Ga0.75Sc0.25N in the flat-layer P6_3/mmc-type hexagonal structure (planarity imposed), 33.3% of cation sites occupied by Al, stress-free, one quasi-random Ga20Al16Sc12N48 cell by r2SCAN+rVV10 -> average Bader charge of Ga 1.68 e, average Bader charge of Al 2.51 e, average Bader charge of Sc 1.89 e, average Bader charge of N -2.01 e
wurtzite GaN with Sc on 16.7% of the cation sites, (0001) film at -1% biaxial strain, one quasi-random Ga40Sc8N48 cell by r2SCAN+rVV10 -> average Bader charge of Ga 1.66 e, average Bader charge of Sc 1.89 e, average Bader charge of N -1.70 e
wz-GaN with a cation-site Dy concentration of 8.33%, stress-free, one quasi-random Ga44Dy4N48 cell by r2SCAN+rVV10 -> average Bader charge of Ga 1.65 e, average Bader charge of Dy 1.91 e, average Bader charge of N -1.68 e
(Mg, Hf)-codoped w-GaN with Mg on 8.33% and Hf on 8.33% of cation sites, (0001) film at +2% biaxial strain, one quasi-random Ga40Mg4Hf4N48 cell by r2SCAN+rVV10 -> average Bader charge of Ga 1.65 e, average Bader charge of Mg 1.70 e, average Bader charge of Hf 2.35 e, average Bader charge of N -1.71 e
GaN in the flat-layer P6_3/mmc-type hexagonal structure (planarity imposed), 33.3% of cation sites occupied by Y, clamped to the wurtzite phase's (0001) plane at +3% biaxial strain, one quasi-random Ga32Y16N48 cell by r2SCAN+rVV10 -> average Bader charge of Ga 1.62 e, average Bader charge of Y 1.98 e, average Bader charge of N -1.74 e
rock salt GaN with Gd on 4.17% of the cation sites, stress-free, one quasi-random Ga46Gd2N48 cell by r2SCAN+rVV10 -> average Bader charge of Ga 1.74 e, average Bader charge of Gd 1.95 e, average Bader charge of N -1.75 e
GaN in the flat-layer P6_3/mmc-type hexagonal structure (planarity imposed), 16.7% of cation sites occupied by Lu, clamped to the wurtzite phase's (0001) plane at 0% biaxial strain, one quasi-random Ga40Lu8N48 cell by r2SCAN+rVV10 -> average Bader charge of Ga 1.67 e, average Bader charge of Lu 1.95 e, average Bader charge of N -1.72 e
zincblende GaN with 25% In cation substitution, stress-free, one quasi-random Ga36In12N48 cell by r2SCAN+rVV10 -> average Bader charge of Ga 1.65 e, average Bader charge of In 1.55 e, average Bader charge of N -1.62 e
zincblende Al0.75Sc0.25N with 50% Ga cation substitution, stress-free, one quasi-random Ga24Sc12Al12N48 cell by r2SCAN+rVV10 -> average Bader charge of Ga 1.62 e, average Bader charge of Sc 1.88 e, average Bader charge of Al 2.49 e, average Bader charge of N -1.90 e
wurtzite GaN with In on 16.7% of the cation sites, stress-free, one quasi-random Ga40In8N48 cell by r2SCAN+rVV10 -> average Bader charge of Ga 1.66 e, average Bader charge of In 1.57 e, average Bader charge of N -1.65 e
layered hexagonal (held flat) GaN with Ca on 16.7% of the cation sites and Hf on 16.7% of the cation sites, stress-free, one quasi-random Ga32Ca8Hf8N48 cell by r2SCAN+rVV10 -> average Bader charge of Ga 1.65 e, average Bader charge of Ca 1.43 e, average Bader charge of Hf 2.36 e, average Bader charge of N -1.73 e
rs-Ga0.75Sc0.25N with 16.7 cation% Lu, stress-free, one quasi-random Ga28Sc12Lu8N48 cell by r2SCAN+rVV10 -> average Bader charge of Ga 1.67 e, average Bader charge of Sc 1.91 e, average Bader charge of Lu 1.97 e, average Bader charge of N -1.78 e
GaN:Zn (rock salt, 6.25 cation% Zn, 2.08% of N sites vacant for charge compensation), stress-free, one quasi-random Ga45Zn3N47 cell by r2SCAN+rVV10 -> average Bader charge of Ga 1.74 e, average Bader charge of Zn 1.21 e, average Bader charge of N -1.75 e
layered hexagonal (held flat) Ga0.75Sc0.25N with Lu on 2.08% of the cation sites, stress-free, one quasi-random Ga35Sc12LuN48 cell by r2SCAN+rVV10 -> average Bader charge of Ga 1.68 e, average Bader charge of Sc 1.90 e, average Bader charge of Lu 1.94 e, average Bader charge of N -1.74 e
wurtzite GaN with Zn on 25% of the cation sites and Zr on 25% of the cation sites, stress-free, one quasi-random Ga24Zn12Zr12N48 cell by r2SCAN+rVV10 -> average Bader charge of Ga 1.65 e, average Bader charge of Zn 1.10 e, average Bader charge of Zr 2.30 e, average Bader charge of N -1.67 e
(Zn, Hf)-codoped w-GaN with Zn on 12.5% and Hf on 12.5% of cation sites, stress-free, one quasi-random Ga36Zn6Hf6N48 cell by r2SCAN+rVV10 -> average Bader charge of Ga 1.66 e, average Bader charge of Hf 2.33 e, average Bader charge of Zn 1.11 e, average Bader charge of N -1.67 e
GaN in the flat-layer P6_3/mmc-type hexagonal structure (planarity imposed), 33.3% of cation sites occupied by In, clamped to the wurtzite phase's (0001) plane at -1% biaxial strain, one quasi-random Ga32In16N48 cell by r2SCAN+rVV10 -> average Bader charge of Ga 1.66 e, average Bader charge of In 1.62 e, average Bader charge of N -1.65 e
polar orthorhombic (Pca21) Hf0.5Zr0.5O2 with Ga on 6.25% of the cation sites and Ta on 6.25% of the cation sites, stress-free, one quasi-random Hf14Zr14Ga2Ta2O64 cell by r2SCAN+rVV10 -> average Bader charge of Ga 2.02 e, average Bader charge of Hf 2.73 e, average Bader charge of Zr 2.69 e, average Bader charge of Ta 3.04 e, average Bader charge of O -1.34 e
GaN in the layered hexagonal phase, with the layers constrained to be flat, clamped to the wurtzite phase's (0001) plane at 0% biaxial strain by r2SCAN+rVV10 -> average Bader charge of Ga 1.71 e, average Bader charge of N -1.71 e
layered hexagonal (held flat) GaN with Sc on 8.33% of the cation sites, clamped to the wurtzite phase's (0001) plane at -3% biaxial strain, one quasi-random Ga44Sc4N48 cell by r2SCAN+rVV10 -> average Bader charge of Ga 1.64 e, average Bader charge of Sc 1.92 e, average Bader charge of N -1.66 e
wz-GaN with a cation-site Er concentration of 16.7%, stress-free, one quasi-random Ga40Er8N48 cell by r2SCAN+rVV10 -> average Bader charge of Ga 1.64 e, average Bader charge of Er 1.93 e, average Bader charge of N -1.69 e
rock salt-type GaN:Ca,Zr (16.7% Ca, 16.7% Zr, relative to all cations), stress-free, one quasi-random Ga32Ca8Zr8N48 cell by r2SCAN+rVV10 -> average Bader charge of Ga 1.63 e, average Bader charge of Zr 2.37 e, average Bader charge of Ca 1.46 e, average Bader charge of N -1.72 e
rock salt-type GaN:Ca,Ti (8.33% Ca, 8.33% Ti, relative to all cations), stress-free, one quasi-random Ga40Ca4Ti4N48 cell by r2SCAN+rVV10 -> average Bader charge of Ga 1.72 e, average Bader charge of Ti 2.10 e, average Bader charge of Ca 1.43 e, average Bader charge of N -1.73 e
zinc blende Ga0.75Sc0.25N with Y on 12.5% of the cation sites, stress-free, one quasi-random Ga30Sc12Y6N48 cell by r2SCAN+rVV10 -> average Bader charge of Ga 1.61 e, average Bader charge of Sc 1.87 e, average Bader charge of Y 1.96 e, average Bader charge of N -1.72 e
sphalerite-type GaN with Sr and Zr occupying 8.33% and 8.33% of the cation sublattice, respectively, stress-free, one quasi-random Ga40Sr4Zr4N48 cell by r2SCAN+rVV10 -> average Bader charge of Ga 1.63 e, average Bader charge of Zr 2.28 e, average Bader charge of Sr 1.44 e, average Bader charge of N -1.67 e
wurtzite GaN with Yb on 33.3% of the cation sites, stress-free, one quasi-random Ga32Yb16N48 cell by r2SCAN+rVV10 -> average Bader charge of Ga 1.63 e, average Bader charge of Yb 1.92 e, average Bader charge of N -1.73 e
Si-doped layered hexagonal GaN with charge-compensating cation vacancies (Si on 12.5%, vacancies on 4.17% of cation sites), layers held flat, stress-free, one quasi-random Ga40Si6N48 cell by r2SCAN+rVV10 -> average Bader charge of Ga 1.71 e, average Bader charge of Si 3.14 e, average Bader charge of N -1.81 e
Ga0.75Sc0.25N in the flat-layer P6_3/mmc-type hexagonal structure (planarity imposed), 4.17% of cation sites occupied by Gd, stress-free, one quasi-random Ga34Sc12Gd2N48 cell by r2SCAN+rVV10 -> average Bader charge of Ga 1.67 e, average Bader charge of Sc 1.90 e, average Bader charge of Gd 1.90 e, average Bader charge of N -1.73 e
wurtzite GaN with Ge on 12.5% of the cation sites and compensating vacancies on 4.17% of the cation sites, stress-free, one quasi-random Ga40Ge6N48 cell by r2SCAN+rVV10 -> average Bader charge of Ga 1.67 e, average Bader charge of Ge 2.07 e, average Bader charge of N -1.65 e
Ga-doped m-Hf0.5Zr0.5O2 (P21/c), 18.8 cat% Ga, with 4.69% compensating O vacancies, stress-free, one quasi-random Hf13Zr13Ga6O61 cell by r2SCAN+rVV10 -> average Bader charge of Ga 1.99 e, average Bader charge of Hf 2.71 e, average Bader charge of Zr 2.68 e, average Bader charge of O -1.34 e
antipolar o-Hf0.5Zr0.5O2 (Pbca) doped with 3.12 cat.% Ga and with F on 1.56% of the anion sites, stress-free, one quasi-random Zr16Hf15GaO63F cell by r2SCAN+rVV10 -> average Bader charge of Ga 2.02 e, average Bader charge of Hf 2.73 e, average Bader charge of Zr 2.69 e, average Bader charge of O -1.35 e, average Bader charge of F -0.81 e
zinc blende GaN with In on 8.33% of the cation sites, stress-free, one quasi-random Ga44In4N48 cell by r2SCAN+rVV10 -> average Bader charge of Ga 1.65 e, average Bader charge of In 1.55 e, average Bader charge of N -1.64 e